Simulation summary

According to LDA, perovskite-type CaTiO3 in which sodium replaces 1 of the calcium atoms and tantalum replaces 1 of the titanium atoms in 8 formula units (a single unstressed quasi-random cell) (remark: not checked against measurements; the perovskite cell's tilts and polarity may come from its cation order) has a relative energy ΔE referenced to 0.875 perovskite CaTiO3 and 0.125 perovskite NaTaO3 of 28.5 meV per formula unit.